When a neutral H interstitial in Rb3CuO2 [P21/c] (24-atom cell) is calculated with r2SCAN, the total spin moment per cell is 0.999 μB and the highest spin magnetic moment among all atomic sites is 0.061 μB. When HfZrCu [I4mm, No. 107] is calculated with PBEsol, the computed energy gap is 0.00 eV. When a Nb<sub>Zr</sub> center in ZrTiN<sub>2</sub> [R-3m, No. 166] (site fraction 1/7) is calculated with RPBE, the average DOS within approximately ±0.4 eV of the Fermi level is 0.386 states/eV per atom. When a 2D form of ZrTaS<sub>4</sub> is calculated with PW91, the vacuum work function is 5.22 eV.